DFT-r2SCAN gives rhombohedral Ga<sub>7</sub>P<sub>2</sub>As<sub>4</sub>Sb (space group R3m) (remark: doubtful: the gap is so narrow that the bands may be crossed or inverted) a theoretical smallest direct gap of 0.141 eV.
DFT-r2SCAN predicts that orthorhombic potassium lithium fluoride KLi<sub>2</sub>F<sub>3</sub> (space group Immm) (+0.8% biaxial strain parallel to (010)) has a theoretical smallest direct gap of 8.149 eV.
DFT-HSE06 gives tetragonal potassium strontium magnesium phosphide K<sub>2</sub>SrMgP<sub>2</sub> (space group P-4m2) a theoretical smallest direct gap of 2.079 eV.
DFT-PBEsol gives tetragonal RbK2H2F (space group I4/mmm, no. 139) a theoretical smallest direct gap of 3.700 eV.